Simulation summary

Calculations on a (0001) slab of Cl$_8$Nb$_3$ in P$\bar{3}$m1, #164 (terminated by 3 Cl, with Cl beneath) with r2SCAN+rVV10 yield a surface energy σ of 0.13 J/m^2.
With r²SCAN, we obtain for the (001) surface of Sr2Ca3Ag2 in C2/m (ending in Ca over Ag) a surface energy σ of 0.52 J/m^2.
Calculations on a (11$\bar{2}$0) slab of GaInSc$_4$Zn$_2$ in R$\bar{3}$m, #166 (GaInSc4Zn2-terminated, with GaInSc4Zn2 beneath) with r²SCAN yield a surface energy σ of 1.32 J/m^2.
Calculations on the (001) surface of NiSeO4 in Cmcm (ending in half a plane of Ni over O) with r2SCAN+U yield a surface energy σ of 0.82 J/m^2.
Calculations on a (10$\bar{1}$0) slab of covellite CuS (terminated by Cu (out of Cu$_3$S), with Cu$_2$S (out of Cu$_3$S) and 4 S beneath) with r²SCAN yield a surface energy σ of 0.48 J/m^2.
With r2SCAN+U, we obtain for a (001) slab of LuO$_6$V$_2$ in P$\bar{1}$, #2 (O-terminated, with O and V beneath) a surface energy σ of 0.84 J/m^2.
With r²SCAN, we obtain for a (100) slab of AlAuY in Pnma, #62 (Y-terminated, with Al beneath) a surface energy σ of 1.46 J/m^2.
With r2SCAN+rVV10, we obtain for a (010) slab of Bi$_4$Pd$_4$Sr$_3$ in Immm, #71 (Bi4Pd4Sr3-terminated, with Bi4Pd4Sr3 beneath) a surface energy σ of 0.87 J/m^2.
With r²SCAN, we obtain for the (100) surface of Li2Sm2Ge3 in Cmcm (ending in Li2Sm2Ge3 over Li2Sm2Ge3) a surface energy σ of 1.33 J/m^2.
Calculations on the (101) surface of FeIn3Ti2O10 in P21 (ending in O over 2 O) with r2SCAN+U yield a surface energy σ of 1.03 J/m^2.
With r²SCAN, we obtain for a (001) slab of BHf$_3$N$_2$ in Immm, #71 (HfN-terminated, with HfB beneath) a surface energy σ of 2.72 J/m^2.
With r²SCAN, we obtain for a (010) slab of NbPSe in Immm, #71 (P-terminated, with Nb$_2$Se$_2$ beneath) a surface energy σ of 0.52 J/m^2.
Calculations on a (010) slab of As$_4$Si$_2$Sr$_3$ in C2/c, #15 (Sr-terminated, with SrAs$_2$ beneath) with r2SCAN+rVV10 yield a surface energy σ of 0.83 J/m^2.
Calculations on the (100) surface of Ba3AsN in C2/m (ending in BaAs over 2 Ba) with r2SCAN+rVV10 yield a surface energy σ of 0.53 J/m^2.
Calculations on a (001) slab of AlGa$_2$InO$_6$ in C2/c, #15 (O-terminated, with 2 O beneath) with r²SCAN yield a surface energy σ of 1.51 J/m^2.
With r²SCAN, we obtain for the (100) surface of TiIr in P4/mmm (ending in half a plane of Ir over Ti) a surface energy σ of 2.73 J/m^2.
With r2SCAN+rVV10, we obtain for the (101) surface of RbGdTe4 in P4/nbm (ending in Te over Te and RbGd) a surface energy σ of 0.55 J/m^2.
Calculations on a (110) slab of L12 CuNi$_3$ (terminated by a half-occupied layer of Ni, with NiCu beneath) with r²SCAN yield a surface energy σ of 2.33 J/m^2.
With r2SCAN+U, we obtain for a (11$\bar{3}$) slab of CuFeO$_6$Y$_2$ in P2$_1$/c, #14 (O-terminated, with 3 O beneath) a surface energy σ of 1.44 J/m^2.
With r²SCAN, we obtain for a (010) slab of In$_6$LaNi$_3$ in Pmmn, #59 (terminated by a half-occupied layer of In, with a half-occupied layer of In, Ni, LaNiIn$_2$, Ni, 2 In, 2 In and Ni beneath) a surface energy σ of 1.19 J/m^2.
With r²SCAN, we obtain for a (110) slab of C$_2$N$_3$Sc$_8$ in C2/m, #12 (terminated by 2 Sc, with CN beneath) a surface energy σ of 1.71 J/m^2.
With r²SCAN, we obtain for a (110) slab of As$_2$GaLiNa$_2$ in Cmce, #64 (Na-terminated, with As and Li beneath) a surface energy σ of 0.59 J/m^2.
Calculations on a (110) slab of cubic F$_3$NiRb (terminated by a half-occupied layer of F, with RbNiF beneath) with r2SCAN+U yield a surface energy σ of 0.74 J/m^2.
With r2SCAN+rVV10, we obtain for a (100) slab of InSSb in C2/m, #12 (S-terminated, with Sb beneath) a surface energy σ of 0.16 J/m^2.